First-principles data

According to HSE06-D3(BJ)//r2SCAN+rVV10, the etch step (*N)2(*NH)Si(NH2) + HF(g) + NH3(g) → (*N)(*NH)SiF(NH2) + *NH + NH3(g) (HF breaking the Si-N back bond (to *N), with NH3 as the proton's relay) on a-Si3N4 surface at coverages of 4.3 nm⁻² for NH2 and 4.3 nm⁻² for NH (at the Si that starts bonded to N at 1.71, N at 1.71, N at 1.81 and N at 1.85 Å, whose 1.81 Å bond breaks, 1.16 nm² cell) (remark: not checked against measurements; its edge-sharing tetrahedra may be unusually reactive; one patch of a glass that a learned potential made; one site of one small amorphous model; the surface is metastable, as it has a lower form) has an energy of reaction for infinitely separated reactants and products of 0.04 eV and a relative energy of the adsorbed product state (separated reactants = 0) of -0.53 eV.
At the PBEsol ΔSCF on r2SCAN+rVV10 geometries level, an F atom (in HF, which has no bond to the surface; bonded to H; donating an H bond to O) of reacted SF4 (split into F2OS (with O from the slab, with no bond to the surface), HF (with H from the slab, with no bond to the surface) and F (on Al)) on a-Al2O3 (7.2 OH/nm²) (coverage 0.90 per nm²) (remark: not checked against measurements; one small patch, and a learned potential made the glass; the surface is metastable, as it has a lower form; other products may be lower) shows a F 1s CLS relative to gas-phase SF4 (F bonded to S, averaged over 4 atoms) of -3.30 eV.
According to r2SCAN+rVV10, an F atom (in F5W; bonded to W; accepting an H bond from O; one of 4 alike) of the adsorbed product of the step O-H* + WF6 → O-WF5* + HF on hydroxylated wurtzite ZnO(10-10) with 3.0 terminal OH, 3.0 bridging OH and 3.0 H2O per nm² (coverage 0.75 per nm²) (remark: the product may have lower forms) has a r(F-W) of 1.90 Å, a H···A contact length of the accepted hydrogen bond (D = O) of 1.79 Å and a z − z(top heavy atom of the adsorbate-free surface) of 2.0 Å.
At the RPBE level, Zn migration along the hcp Ru (11-21)[1-100] symmetric tilt GB (remark: the same calculation in r2SCAN missed its lab check) shows an energy of substitutional Zn above the most favourable Zn configuration there of 0.00 eV and an energy of the Zn–vacancy pair on the Ru lattice sites above the Zn ground-state configuration there of 1.64 eV.
At the HSE06 hybrid DFT level, C at an interstitial site near the interface between (0001)-oriented 4H-SiC and its Al2O3 overlayer (0.7 Å into the amorphous Al2O3 from interface 1, the Si face, (0001), of 4H-SiC against Al2O3, bonded to 1 C + 3 Si at charge +2, bonded to 4 Si at charge -2) (remark: one site in one model; its depth differs with its charge) shows a net spin moment, q = +2 of 0.00 Bohr magnetons, a nearest-neighbor distance of the C atom, to C, charge state +2 of 1.629 Å and an atomic charge of C in the intrinsic atomic orbital basis, charge state +2 of -0.79 e.
According to RPBE//r2SCAN+rVV10, the removal of one surface atom as H2O(g) on HCl adsorbed at 0.5 nm⁻² on hydroxylated bixbyite Y2O3(111) bearing 3.1 bridge-bonded OH per nm² (1.94 nm² cell) (remark: not checked against measurements; an upper bound) has an E_removal (easiest site found, any ligands from the surface) of 1.61 eV.
According to rev-vdW-DF2, CHOH(ads) → HCO(ads) + H(ads) on HfN(100) with mixed Hf/N termination (remark: not checked against measurements) has an energy change of the surface reaction, each species adsorbed on its own of -1.34 eV.
According to HISS, bismuth replacing zirconium in monoclinic zirconia (net spin 0 μB at charge +1 and 1 μB at charge 0) (remark: one charge is never the lowest (negative U); the host also self-traps holes; such barriers missed their lab check, and real ones can be far lower) has an E_b,p (classical, CC diagram, q = 0 before capture) of 0.60 eV and a non-radiative hole-capture barrier by Marcus theory, starting from charge state 0 of 0.43 eV.